DFT results

r²SCAN gives F diffusing interstitially in rutile tin dioxide (P4₂/mnm, no. 136) (path: the lowest for long-range travel along one line, charge -1) (remark: not checked against measurements) an activation barrier for hopping of 0.10 eV, a volume of migration, defined as +∂Em/∂p of 0.6 Å³, a biaxial strain sensitivity of the activation energy for migration, (001) plane, tension positive of -6 meV/%, a min. dE_m/dε over orientations (uniaxial stress ∥ [100], tensile ε > 0) of -44 meV/% and a max. dE_m/dε over orientations (uniaxial stress ∥ [100], tensile ε > 0) of 41 meV/%.
PBEsol on r2SCAN geometries predicts that Ag diffusing by the vacancy mechanism in tantalum disilicide (P6₂22, no. 180) (substitutional on the Ta site, paired with V_Ta) (remark: not checked against measurements; an upper bound; a lower path may be missing; activation energies built on it missed their lab check) has a migration barrier in all three dimensions of 5.55 eV and a highest transition-state energy among the impurity hops, referenced to the ground-state impurity–vacancy complex of 3.99 eV.
RPBE gives an Al vacancy in AlOs (Pm3̄m, no. 221) (remark: the same calculation in r2SCAN missed its lab check on diffusion in compounds; its lowest form is Os vacancy plus Os on Al's site; uses lower magnetic states in which it wasn't relaxed) an activation barrier for hopping of 2.93 eV, an activation enthalpy of diffusion, ΔHf + ΔHm, at stoichiometry and 300 °C of 4.87 eV and a transition-state energy referenced to the unreconstructed defect of 1.70 eV.
GGA-PBEsol gives As diffusing interstitially in monoclinic hafnium oxide (path: the lowest for long-range travel along one line, charge +3) (remark: not checked against measurements) an activation barrier for hopping of 3.03 eV, a volume of migration, defined as +∂Em/∂p of 4.2 Å³, a biaxial strain sensitivity of the activation energy for migration, (001) plane, tension positive of -43 meV/% and a strain derivative of the migration barrier for uniaxial stress along [100] (tensile strain positive) of 6 meV/%.
RPBE on r2SCAN geometries gives Mg diffusing by the vacancy mechanism in tungsten disilicide (I4/mmm, no. 139) (substitutional on the Si site, paired with V_Si) (remark: not checked against measurements; activation energies built on it missed their lab check) an Em in the (001) plane of 0.72 eV, an upper bound on the migration barrier for three-dimensional diffusion of 1.99 eV and a highest transition-state energy among the impurity hops, referenced to the ground-state impurity–vacancy complex of 0.38 eV.
GGA-PBEsol predicts that Sb diffusing interstitially in cubic diamond (carbon) (path: the lowest for long-range travel, charge 0) has an activation barrier for hopping of 5.66 eV.
GGA-PBEsol predicts that As diffusing interstitially in hafnium silicate (I4₁/amd, no. 141) (path: the lowest for long-range travel along one line, charge -1) (remark: not checked against measurements) has an activation barrier for hopping of 0.61 eV.
GGA-PBEsol gives Ar migration by the interstitial mechanism in beta-Si3N4 (P63/m) (path: the lowest for long-range travel along one line, charge 0) (remark: not checked against measurements) an activation barrier for hopping of 0.05 eV, a volume of migration, defined as +∂Em/∂p of -0.1 Å³, a biaxial strain sensitivity of the activation energy for migration, (001) plane, tension positive of -6 meV/% and a strain derivative of the migration barrier for uniaxial stress along [100] (tensile strain positive) of -2 meV/%.
r²SCAN predicts that Zr on Al's site paired with one Al vacancy in ZrAl (Cmcm) (remark: this method missed its lab check on diffusion in compounds; a lower path may exist; uses lower magnetic states in which it wasn't relaxed) has a migration barrier along b of 2.41 eV and an activation energy Q for diffusion ∥ b, defect formation energy plus migration barrier, stoichiometric compound at 300 °C of 5.61 eV.
GGA-PBEsol predicts that the surface monovacancy on fcc Al(331) (extended 135-site supercell, bulk-truncated surface) (remark: the same calculation in r2SCAN missed its lab check on pure metals' adatoms) has an energy barrier to migration parallel to [1̄10] of 0.54 eV and an Em (⊥ [1̄10]) of 1.12 eV.
GGA-PBEsol gives Mn migration by the interstitial mechanism in diamond-cubic Ge (Fd-3m) (path: the lowest for long-range travel, charge +2) an activation barrier for hopping of 0.44 eV.
r²SCAN predicts that a native Lu interstitial in LuAl₂ (Fd3̄m, no. 227) (remark: this method missed its lab check on diffusion in compounds; its lowest form is Lu on Al's site plus Al interstitial; a lower path may exist) has an activation barrier for hopping of 1.44 eV, an activation enthalpy of diffusion, ΔHf + ΔHm, at stoichiometry and 300 °C of 6.43 eV and a migration barrier relative to the lowest metastable state along the path of 0.07 eV.